compound & space group & theory & remark & E_form [eV atom⁻¹] \\
\hline
ordered In0.5Ga0.5As & P3m1, trigonal & PBEsol & doubtful: it includes the strain energy of another functional's geometry & -0.23 \\
InAlAsSb & R3m, rhombohedral & PBE+D3(BJ) & - & -0.18 \\